First-principles data

HSE06 gives the (001) monoclinic In₃Ag₂Au₅ surface (space group C2/c, #15) (5.2 Å film) (remark: doubtful: it includes the strain energy of another functional's geometry) a γ_surf of 0.66 J/m^2.
HSE06+D3(BJ) gives neutral Se_Sn (site 2 of 2) in trigonal Sn₂TaS₃Se₃ (space group P3m1, #156) (36-atom cell) a density of states within about 0.4 eV of the Fermi energy of 0.189 states/eV per atom.
PBEsol gives hexagonal InCu₂Ba (space group P6₃/mmc, #194) (remark: without LO-TO splitting) an ω_max(Γ) of 202 cm-1.
r2SCAN gives the (100) surface of Be2SnSiP4 (space group I-4) (13.1 Å film) an average nearest-neighbour interatomic distance of 2.213 Å, an extent of the slab's atomic coordinates along the surface normal of 12.47 Å and a shortest interatomic contact of 2.099 Å.
HSE06 gives orthorhombic Ru₄Si₃Ge₃ (space group C222, #21) (remark: doubtful: it includes the strain energy of another functional's geometry) a mixing energy relative to Ru₂Ge₃ and Ru₂Si₃ in the P-4c2 structure of 24.01 meV/atom.
HSE06 predicts that Sn_Sb (next to 2 Se and 4 Te) in monoclinic Ge₂Sb₂SeTe₄ (space group Cm, #8) (1 in 8) (remark: doubtful: it includes the strain energy of another functional's geometry) has a substitutional energy of -0.24 eV.
r2SCAN+D3(BJ)-ATM gives neutral S_Se (next to 1 Pt and 2 Sn) in a sheet of PtSnS₂Se₂ (36-atom cell, from the pure elements) (remark: doubtful: it includes the strain energy of another functional's geometry) an energy of formation of -0.28 eV.
HISS gives Ag4CdGe2S7 (space group Cc) a calculated largest gap near E_F of 2.395 eV and a calculated electronic gap between occupied and empty levels of 2.395 eV.
PBEsol predicts that neutral Sb_Ca in rhombohedral Pt₃Ca₂Sb (space group R-3m, #166) (24-atom cell) has a density of states within about 0.4 eV of the Fermi energy of 0.401 states/eV per atom.
PBEsol gives Mn substituting for Cu (site 1 of 2) in Cu2InAlS3Se (space group P1) (1 in 8) a M_tot per cell of 4.059 μ_B and a maximum site-projected spin moment of 3.674 μ_B.
PET-MAD-S 1.6 (machine-learned potential) gives monoclinic RuLa₂Ca (space group C2/m, #12) a B_0 of 27 GPa.
rVV10 predicts that monoclinic Pt₂VTa (space group C2/m, #12) has a density of states within about 0.4 eV of the Fermi energy of 0.858 states/eV per atom.
TM gives Ti_Mg in chalcopyrite MgSiP₂ (space group I-42d, #122) (1 in 8) a M_tot per cell of 2.001 μ_B and a maximum site-projected spin moment of 1.316 μ_B.
rev-vdW-DF2 gives a neutral S interstitial in TaW3S2Se6 (space group P-6m2) (48-atom cell, from the pure elements) (remark: doubtful: it includes the strain energy of another functional's geometry) an energy of formation of 1.71 eV.
r2SCAN+rVV10 gives P_Ge in monoclinic GaCa₂GeAs (space group P2₁/m, #11) (1 in 6) (remark: doubtful: it includes the strain energy of another functional's geometry) a substitutional energy of -0.45 eV.
HSE06 gives the (101) tetragonal ZnTi surface (space group P4/mmm, #123) (18.0 Å film) (remark: doubtful: it includes the strain energy of another functional's geometry) a γ_surf of 1.99 J/m^2.
HISS predicts that the (001) orthorhombic GaTi₃ surface (space group Pmmn, #59) (10.2 Å film) has a calculated E_g of 0.00 eV.
r2SCAN predicts that orthorhombic Pd₈Nb₃Ta (space group Immm, #71) has a Debye temperature Θ_D from the average sound velocity of 286.2 K.
MS-B86bl predicts that tetragonal Sn₃Y₆N₂ (space group I4/mmm, #139) (remark: doubtful: it includes the strain energy of another functional's geometry) has a heat of formation of -1.09 eV/atom.
PBEsol gives the (11-20) trigonal SnYCsCl₆ surface (space group P312, #149) (14.3 Å film) a γ_surf of 0.17 J/m^2.
rVV10 predicts that a vanadium-for-Nb substitution in 2H-NbSe₂ (space group P6₃/mmc, #194) (1 in 8) (remark: doubtful) has a density of states within about 0.4 eV of the Fermi energy of 0.553 states/eV per atom, a spin polarization ratio near the Fermi energy of -11.14 % and a M_tot per cell of 5.78 μ_B.
GAM predicts that rhombohedral V₂SrBa₂O₈ (space group R-3m, #166) has a volume of 16.2 Å³/atom.
PBEsol predicts that orthorhombic MgSb₂ (space group Cmce, #64) (remark: doubtful) has a density of states within about 0.4 eV of the Fermi energy of 0.229 states/eV per atom.
r2SCAN+rVV10 predicts that Pb substituting for Tl (site 1 of 2) in CsRbTl2I4 (space group P2/m) (1 in 8) has a M_tot per cell of 1 μ_B and a maximum site-projected spin moment of 0.476 μ_B.